compound; symmetry; system; experimental value; theory; remark; result
Cr1 K2 Te2; No. 12; double counting: following, kelvin: 600; -; PBEsol+DMFT at 600 K; -; magnetic-ion contribution to the states at the poorer edge of the DMFT gap (0 if there is no gap or a wide band sets it) 0.0 %
Ag5 Gd1 Mg4; No. 83; -; -; r2SCAN; -; net magnetic moment μ 0.79 μB/atom
S2 Te1; No. 5; -; -; DD-r²SCANH with spin-orbit coupling; -; calculated bandgap 1.82 eV
Gd2 Te4 Zn1; No. 227; -; -; r2SCAN; -; "ρ 6.19 g/cm³; energy relative to the most stable decomposition products 55 meV per atom; cohesive energy 3.95 eV atom⁻¹; DOS at the Fermi level 0.01 per eV per atom"
Dy2CuGe4O12; P-1; -; -; r2SCAN; 4f levels left out; calculated bandgap 1.93 eV
Cd1 O3 Te1; No. 62; -; -; r²SCAN+rVV10; -; net magnetic moment μ 0.00 μB/atom
B6 Ca1 Hf1 Y1; No. 183; -; -; r2SCAN; -; bulk modulus 173 GPa
Ca3Ni5Ga; P-1; -; -; r2SCAN; -; E_f -0.23 eV atom⁻¹
Hf2 Ni1 O6 Sr1; No. 12; -; -; r²SCAN+U; -; V/N 15.2 Å3/atom
F6 Fe1 Mn2; No. 162; -; -; PBE; -; net magnetic moment μ 0.67 μB/atom
orthorhombic BaPbO3; -; -; BaPbO3 (perovskite, Pm-3m): density = 8.3 g/cm³; r2SCAN; -; "ρ 8.26 g/cm³; energy relative to the most stable decomposition products -30 meV per atom; cohesive energy 4.59 eV atom⁻¹"
F3 Li1 Pb1; No. 221; -; -; r2SCAN; -; "calculated derivative of the energy gap with respect to ln V -0.19 eV; dE_g/dP 2.1 meV per GPa; calculated direct-gap volume deformation potential aV -0.19 eV"